Calculated properties

transition-state theory on rev-vdW-DF2//r2SCAN+rVV10 gives (cyclopentadienyl)tris(dimethylamido)hafnium adsorbed on a-SiO2 surface terminated by 4.1 Si-CH3 nm⁻² (in-plane cell area 1.45 nm², pressure of the gas 10 Pa) (remark: not checked against measurements; one patch of a glass that a learned potential made; the slab may have a lower form) a log₁₀ of the equilibrium fractional surface coverage of the undissociated molecule at 250 °C, reactions excluded of -8.9.